DFT results

formula & space group & system & method & remark & result & observed \\
\hline
Al3Ga2Sb5 (11-20) surface & Cm & 4.3 Å film & HSE06 hybrid DFT & - & electron affinity χ 3.51 eV & - \\
wurtzite aluminum phosphide (10-10) surface & - & 10.0 Å film & r²SCAN+rVV10 & - & IP 5.93 eV & - \\
Co & Fm-3m & - & revPBE & - & net magnetization 1.63 μB per atom & saturation moment per atom = 1.7 μB (close-packed cubic) \\
Ni2Pd3VGe3 & Amm2 & - & SevenNet-l3i5 (machine-learned potential) & doubtful: it relaxed to a cell whose proportions differ from the given one's by over 8% & V/N 14.2 Å3/atom & - \\
GeCrTe3 & - & Cr-site vanadium in a sheet, 16.7% V & HSE06 hybrid DFT & - & electron affinity χ 4.27 eV & - \\
zinc blende BiTl & - & - & PBEsol+D3 & - & density of states within about 0.2 eV of the Fermi energy 0.245 states/eV per atom; Fermi velocity averaged over the Fermi surface 7.009 10⁵ m/s & - \\
ZrSiC2 & P63mc & La substituting for Zr, 1 in 8 & DFT (PBE) & - & cell length a 3.376 Å; cell length c 11.17 Å; average bond length at the dopant site (4 nearest neighbors) 2.362 Å; relative change in volume per atom 2.097 % & - \\
Al3As2Sb & Imm2 & neutral Sb_As, 30-atom cell & DFT (PBEsol) & - & average outward relaxation of the first-neighbor shell around the defect 0.149 Å; largest host-atom relaxation distance 0.157 Å & - \\
SnCdSb2 (11-20) surface & R3m & 9.4 Å film & DFT (PBE) & - & γ_surf 0.32 J/m2 & - \\
InScN2 & C2/m & - & DFT (PBEsol) & without LO-TO splitting & ω_max(Γ) 583 cm-1 & - \\
Ga2InP2As (010) surface & Cm & 8.0 Å film & DFT (PBEsol) & - & IP 5.20 eV & - \\
PdPtGeSi (100) surface & Pmn2_1 & 3.6 Å film & WC & - & density of states within about 0.2 eV of the Fermi energy 0.561 states/eV per atom & - \\
ZrTiO4 (zirconium titanate) & Pmma & (100) facet, 7.8 Å film & DFT (PBEsol) & - & IP 6.71 eV & - \\
rock salt lutetium bismuthide & - & - & DFT-LDA & - & density of states within about 0.2 eV of the Fermi energy 0.146 states/eV per atom & - \\
Hf3CN2 & P2_1/m & neutral V_C, 24-atom cell & r2SCAN meta-GGA & - & average outward relaxation of the first-neighbor shell around the defect 0.053 Å; largest host-atom relaxation distance 0.066 Å & - \\
Nb2TaC3 (10-10) surface & P-3m1 & 10.9 Å film & DFT (PBE) & - & workfunction 4.11 eV & - \\